{"compound": "RhCu7Be8", "space_group": "Pm-3m", "method": "DFT-r2SCAN", "ρ_calc [g cm⁻³]": 6.62, "energy above the convex hull of competing phases [meV per atom]": 21, "cohesive energy per atom [eV per atom]": 4.12, "D(E_F) [per eV per atom]": 0.32}
{"compound": "TmAgGe2S4", "space_group": "Cm", "method": "r²SCAN+rVV10", "ρ_calc [g cm⁻³]": 5.53}
{"compound": "NaDyPb2", "space_group": "P4/mmm", "method": "DFT-r2SCAN", "ρ_calc [g cm⁻³]": 8.79, "energy above the convex hull of competing phases [meV per atom]": 35, "D(E_F) [per eV per atom]": 0.34}
{"compound": "ordered ZrIrSb0.5As0.5", "space_group": "P-4m2", "method": "r²SCAN+rVV10", "ρ_calc [g cm⁻³]": 10.57, "energy above the convex hull of competing phases [meV per atom]": 21, "cohesive energy per atom [eV per atom]": 6.55}
{"compound": "BiSF", "space_group": "P4/nmm", "method": "r²SCAN+rVV10", "ρ_calc [g cm⁻³]": 8.12, "energy above the convex hull of competing phases [meV per atom]": 14, "cohesive energy per atom [eV per atom]": 3.59}
{"compound": "MgGeTeO6", "space_group": "P312", "method": "DFT-r2SCAN", "ρ_calc [g cm⁻³]": 5.47, "energy above the convex hull of competing phases [meV per atom]": -2, "cohesive energy per atom [eV per atom]": 4.56}
{"compound": "BeB2S4", "space_group": "Pna21", "method": "DFT-r2SCAN", "ρ_calc [g cm⁻³]": 2.67, "energy above the convex hull of competing phases [meV per atom]": 58, "cohesive energy per atom [eV per atom]": 4.64}
{"compound": "AcBiBr6", "space_group": "P-6", "method": "r²SCAN+rVV10", "ρ_calc [g cm⁻³]": 6.03, "energy above the convex hull of competing phases [meV per atom]": 45, "cohesive energy per atom [eV per atom]": 3.47}
{"compound": "Nb2Sn", "space_group": "I4/mmm", "method": "DFT-r2SCAN", "ρ_calc [g cm⁻³]": 8.81, "energy above the convex hull of competing phases [meV per atom]": 16, "cohesive energy per atom [eV per atom]": 5.57, "D(E_F) [per eV per atom]": 0.42}
{"compound": "YThP2", "space_group": "P4/nmm", "method": "DFT-r2SCAN", "ρ_calc [g cm⁻³]": 6.56, "cohesive energy per atom [eV per atom]": 6.01, "D(E_F) [per eV per atom]": 0.344}
{"compound": "Ti2TaSi", "space_group": "I-4", "method": "DFT-r2SCAN", "ρ_calc [g cm⁻³]": 7.76, "energy above the convex hull of competing phases [meV per atom]": -10, "cohesive energy per atom [eV per atom]": 6.05, "D(E_F) [per eV per atom]": 0.46}
{"compound": "HgBr2Cl4", "space_group": "P2/m", "method": "DFT-PBE", "ρ_calc [g cm⁻³]": 3.41, "energy above the convex hull of competing phases [meV per atom]": 53, "cohesive energy per atom [eV per atom]": 1.52}
{"compound": "InSnCl3", "space_group": "R-3", "method": "r²SCAN+rVV10", "ρ_calc [g cm⁻³]": 3.72, "energy above the convex hull of competing phases [meV per atom]": 54, "cohesive energy per atom [eV per atom]": 3.09}
{"compound": "Zn2GeSe4", "space_group": "P-42m", "method": "r²SCAN+rVV10", "ρ_calc [g cm⁻³]": 5.22, "energy above the convex hull of competing phases [meV per atom]": 20, "cohesive energy per atom [eV per atom]": 3.19}
{"compound": "K2Na3(CN2)2(N3)", "space_group": "P1", "method": "DFT-r2SCAN", "ρ_calc [g cm⁻³]": 2.12, "energy above the convex hull of competing phases [meV per atom]": 47, "cohesive energy per atom [eV per atom]": 4.26}
{"compound": "lithium hexachloroniobate", "space_group": "R-3", "method": "r²SCAN+D4", "ρ_calc [g cm⁻³]": 2.77, "energy above the convex hull of competing phases [meV per atom]": 23}
{"compound": "lanthanum oxytelluride", "space_group": "I4/mmm", "method": "DFT-r2SCAN", "ρ_calc [g cm⁻³]": 6.47, "energy above the convex hull of competing phases [meV per atom]": -220, "cohesive energy per atom [eV per atom]": 6.46}
{"compound": "CaIrZnH6", "space_group": "F-43m", "system": "spin-restricted", "method": "DFT-r2SCAN", "ρ_calc [g cm⁻³]": 5.94, "cohesive energy per atom [eV per atom]": 3.01, "D(E_F) [per eV per atom]": 0.634}
{"compound": "Rb2TlAgCl6", "space_group": "Fm-3m", "method": "r²SCAN+rVV10", "ρ_calc [g cm⁻³]": 4.07, "energy above the convex hull of competing phases [meV per atom]": 10, "cohesive energy per atom [eV per atom]": 3.00, "D(E_F) [per eV per atom]": 0.03}
{"compound": "WFeP2", "space_group": "P6_3/mmc", "system": "spin-restricted", "method": "DFT-r2SCAN", "ρ_calc [g cm⁻³]": 9.59, "cohesive energy per atom [eV per atom]": 5.21, "D(E_F) [per eV per atom]": 0.549}
{"compound": "Sc2Mg3Ru", "space_group": "P4/mmm", "method": "DFT-r2SCAN", "ρ_calc [g cm⁻³]": 3.48, "energy above the convex hull of competing phases [meV per atom]": -7, "cohesive energy per atom [eV per atom]": 3.54, "D(E_F) [per eV per atom]": 0.41}
{"compound": "SrAu2Be2", "space_group": "I4/mmm", "method": "DFT-r2SCAN", "ρ_calc [g cm⁻³]": 8.99, "cohesive energy per atom [eV per atom]": 3.60, "D(E_F) [per eV per atom]": 0.389}
{"compound": "Sr2LaGa2N3", "space_group": "I4/mmm", "method": "DFT-r2SCAN", "ρ_calc [g cm⁻³]": 5.55, "energy above the convex hull of competing phases [meV per atom]": 40, "cohesive energy per atom [eV per atom]": 4.34, "D(E_F) [per eV per atom]": 0.16}
{"compound": "LiLuC", "space_group": "P-62m", "method": "DFT-r2SCAN", "ρ_calc [g cm⁻³]": 8.58, "cohesive energy per atom [eV per atom]": 4.71, "D(E_F) [per eV per atom]": 0.003}
{"compound": "LiV3Au2H4", "space_group": "P4/mmm", "system": "spin-restricted", "method": "DFT-r2SCAN", "ρ_calc [g cm⁻³]": 9.58, "cohesive energy per atom [eV per atom]": 3.37, "D(E_F) [per eV per atom]": 0.664}
{"compound": "Ga2GeTe", "space_group": "P-4m2", "method": "DFT-r2SCAN", "ρ_calc [g cm⁻³]": 5.33, "energy above the convex hull of competing phases [meV per atom]": 11, "cohesive energy per atom [eV per atom]": 3.18}
{"compound": "AgCrGeS4", "space_group": "P2/m", "method": "DFT-r2SCAN", "ρ_calc [g cm⁻³]": 4.09, "cohesive energy per atom [eV per atom]": 3.69}
{"compound": "lithium tetrahydroborate", "space_group": "P3m1", "method": "DFT-PBE", "ρ_calc [g cm⁻³]": 0.46, "energy above the convex hull of competing phases [meV per atom]": 46, "cohesive energy per atom [eV per atom]": 3.11, "measured": "LiBH4 (Pnma): density 0.666 g/cm³"}
{"compound": "Li4SrAs2", "space_group": "R-3m", "method": "r²SCAN+rVV10", "ρ_calc [g cm⁻³]": 3.31, "energy above the convex hull of competing phases [meV per atom]": -12, "cohesive energy per atom [eV per atom]": 3.08}
{"compound": "TiNi2Cu", "space_group": "Pmmn", "method": "DFT-r2SCAN", "ρ_calc [g cm⁻³]": 8.05, "energy above the convex hull of competing phases [meV per atom]": 23, "cohesive energy per atom [eV per atom]": 4.80, "D(E_F) [per eV per atom]": 0.51}
{"compound": "NbO2I", "space_group": "Pnma", "method": "r²SCAN+rVV10", "ρ_calc [g cm⁻³]": 5.42, "energy above the convex hull of competing phases [meV per atom]": -20, "cohesive energy per atom [eV per atom]": 5.71}
{"compound": "ordered HfGeTe2.5Se0.5", "space_group": "Cm", "method": "r²SCAN+rVV10", "ρ_calc [g cm⁻³]": 6.81, "energy above the convex hull of competing phases [meV per atom]": 28, "cohesive energy per atom [eV per atom]": 4.34}